Simulation summary

## Al4BaZn3 in P4/mmm, no. 123
PET-MAD-S 1.6 (machine-learned potential) results
atomic volume: 20.1 Å3/atom

## ordered Sc0.25Ga0.25Al0.5N in P4mm, no. 99, 4 GPa
r2SCAN results
lowest optical phonon frequency at Γ (imaginary shown as negative): 159.3 cm^-1
isotropic average of the lattice thermal conductivity tensor at 300 K: 9.242 W/(m·K)
phonon thermal conductivity κ_ph in the plane normal to c at 300 K: 10.02 W/(m·K)
c-axis lattice thermal conductivity at 300 K: 7.692 W/(m·K)
directionally averaged lattice thermal conductivity at 300 K without isotope scattering: 9.258 W/(m·K)

## ordered Rb0.6Na0.2Li0.2I in Imm2, no. 44
r²SCAN+D3(BJ)-ATM results
mixing energy relative to Rb3Li2I5 and Rb3Na2I5 in the Immm structure: 5.753 meV atom⁻¹

## AsMgNaO4 in I-4, no. 82
r2SCAN results
remark: doubtful
hole effective mass (harmonic mean over directions): 5.903 m_0

## Rh2SrZn in R-3m, no. 166
r2SCAN results
lowest optical phonon frequency at Γ (imaginary shown as negative): 48.72 cm^-1
ρ_ph(300 K) in the ab plane: 31.01 μΩ-cm
c-axis ρ_e-ph at 300 K: 134.6 μΩ-cm
electron-phonon coupling parameter: 0.318
electron mean free path at 300 K: 10.90 nm

## ordered Mg0.5Zn0.5GeAs2 in I-4, no. 82
r2SCAN results
ΔH_f: -0.29 eV atom⁻¹

## ordered Si0.75Ge0.25C in P-43m, no. 215
r2SCAN results
isotropic average of the lattice thermal conductivity tensor at 300 K: 222.8 W/(m·K)

## ordered Na0.5Li0.5BeSb in P-3m1, no. 164
evGW0@r²SCAN results
calculated minimum direct band gap: 2.407 eV

## Co2LiSn in Fm-3m, no. 225
r2SCAN results
calculated density: 7.970 g/cc
mean NN distance: 2.545 angstrom
a: 5.877 angstrom
mean bond length between the Li site and its 8 nearest neighbours: 2.545 angstrom

## Ca2Si3O8 in C2/m
r2SCAN results
ΔH_f: -3.06 eV atom⁻¹

## AlPt5 in Cmmm, no. 65
PBEsol results
ΔH_f: -0.47 eV atom⁻¹

## MoN2Ta in P-6, no. 174
MS0 results
electronic DOS in a window of about ±0.4 eV centered on the Fermi energy: 0.438 states/eV per atom